First-principles data

[rev-vdW-DF2//r2SCAN+rVV10] bare InAs(110), reaction SiMe3(NMe2) → SiMe3* + NMe2* (dissociative adsorption), 1.57 nm² cell (remark: r2SCAN+rVV10 missed its lab check on barriers): activation energy from the adsorbed state = 1.54 eV, energy of the transition state above the separated reactants = 0.66 eV, reverse reaction barrier = 0.77 eV, overall energy barrier (largest rise from any state to a later one) = 1.54 eV
[r2SCAN+rVV10] ClF₃ on θ = 0.5 ML O (threefold hollows, 2×1) on Mo(110), coverage 0.89 per nm², reacted: split into Cl (on Mo) and 3 × F (on Mo), 3 Cl-F bonds opened: ΔE_c,nl on adsorption (nonlocal dispersion term) = -0.48 eV
[PBEsol ΔSCF on r2SCAN+rVV10 geometries] bare TiN (100) substrate, Cl atom (bonded to Si, and to Ti of the surface; one of 4 alike) of intact adsorbed SiCl4, adsorption density 0.86 nm⁻² (remark: its lab check passed, but had no case like this; at best metastable, as a reacted form is lower): Cl 2p3/2 core-electron binding energy (CEBE) from E_F on a scale anchored to one measured line = 199.55 eV
[ωB97M-V/C-PCM//B3LYP-D4] wet chemical oxidation of the Ga-As bond in GaAs (cluster model Ga(OH)₂(H₂O)-AsH₂) by aqueous H₂O₂, no further explicit waters, etchant at 1 mol/L, an alternative to the lowest path found, multistep oxidation (remark: this method missed its lab check; probably too high, as this functional overestimates saddles with a long O-O bond; the metal has fewer neighbors than in many solids, so may react far more easily than its film; the metal may hold too few waters; ωB97M-V's barriers on metals are below measured ones): activation free energy at 25 °C (largest rise from the reactants or any earlier minimum) = 132.3 kJ mol⁻¹
[scalar-relativistic r2SCAN] isolated neutral Ne–Cr diatomic system, lowest-lying state found, unrestricted orbitals: total spin squared ⟨S²⟩ at an interatomic distance of 0.4 Å = 0.00, total spin squared ⟨S²⟩ at an interatomic distance of 0.45 Å = 0.00, total spin squared ⟨S²⟩ at an interatomic distance of 0.5 Å = 0.00, total spin squared ⟨S²⟩ at an interatomic distance of 0.6 Å = 0.00, total spin squared ⟨S²⟩ at an interatomic distance of 0.7 Å = 0.00, total spin squared ⟨S²⟩ at an interatomic distance of 0.8 Å = 0.00
[HSE06] 4H-SiC (P63mc), vacancy of Si next to a vacancy of Si, on the quasi-cubic site of Si and the quasi-cubic site of Si, net spin 2 μB at charge 0 and 3 μB at charge -1 (remark: the same atoms are lower as another defect; the spin is unsure; may be a broken-symmetry spin state; such energies were too low in their lab check): vertical transition energy for radiative electron capture, initial charge state 0 = 1.09 eV, Franck-Condon photoionization energy for electron release from charge -1 = 1.86 eV, vertical PL energy, valence band hole captured by the defect at q = -1 = 1.28 eV, vertical absorption energy for exciting a valence band electron to the defect at charge 0 = 2.05 eV
[transition-state theory on HSE06-D3(BJ)//r2SCAN+rVV10] a-HfO₂ (6.7 OH/nm²), MoCl5 adsorbed on a full inhibitor layer of butylphosphonic acid (bound by BuPO3H2 + OH* → PC4H10O3* + H2O; 3.3 per nm²), supercell area 1.19 nm², p_gas = 10 Pa (remark: not checked against measurements; one patch of a glass that a learned potential made; the adsorbed precursor has a lower state, perhaps behind a barrier; with estimated vibrations): log10(θ) at adsorption-desorption equilibrium for the intact molecule, 400 °C, reactions ignored = -8.3
[a collision-limit estimate on ωB97M(2)//PBE0-D3(BJ)] gas-phase reaction [Ga(OSiMe3)3]2 → 2 Ga(OSiMe3)3 (remark: not checked against measurements): upper bound on log10(k∞/s⁻¹) at 200 °C = -3.9, upper bound on log10(k∞/s⁻¹) at 300 °C = 0.6, upper bound on log10(k∞/s⁻¹) at 400 °C = 3.8
[RPBE + Boltzmann transport] L12 Ir₃Ta (remark: the same calculation in r2SCAN missed its lab check): electron mean free path λ at 295 K, from the ρλ product and the phonon-limited resistivity = 15.3 nm, electronic mean free path at 295 K, weighted by contribution to the current = 18.6 nm
[HSE06//r2SCAN+rVV10] HF/a-InGaZnO₄ (coverage 0.9 nm⁻², clean starting surface), lateral cell area of 1.16 nm² (remark: one patch of a glass that a learned potential made): valence band maximum of the slab's upper half relative to vacuum = -7.53 eV, lowest unoccupied eigenvalue of the upper half of the slab, aligned to the vacuum level = -4.43 eV
[transition-state theory with Eckart tunneling on ωB97M-V//ωB97X-D3(BJ) (ωB97X-V for some structures)] gas-phase reaction Ru(tmm)(CO)2 + C6H5OH → RuH(OC6H5)(tmm)(CO)2, second reactant: a molecular model of a phenolic hydroxyl; surface modeled: an oxidised carbon mask, or a resist; tmm: trimethylenemethane (remark: not checked against measurements; in ωB97M-V at 300 °C it's limited by the product's own Gibbs energy, so only an upper bound; a species has a lower, rearranged form; a lower saddle may exist; needs a change of spin, so may be far slower; a species is a high-lying triplet, not what would really form): log10 of the fraction of collisions leading to reaction at 100 °C (singlet path, high-pressure limit) = -26.5, log10 of the fraction of collisions leading to reaction at 200 °C (singlet path, high-pressure limit) = -21.8, log10 of the fraction of collisions leading to reaction at 300 °C (singlet path, high-pressure limit) = -18.7, log10 of the fraction of collisions leading to reaction at 400 °C (singlet path, high-pressure limit) = -16.5
[r2SCAN+rVV10] pristine W(110), tetrakis(dimethylamido)hafnium adsorbed on a full inhibitor layer of acetylacetone (enol) (bound by Hacac → C5H7O2* + ½ H2; 2.7 per nm²), lateral cell area: 1.48 nm² (remark: not checked against measurements): adsorption energy for molecular (undissociated) adsorption, negative if favourable = -0.78 eV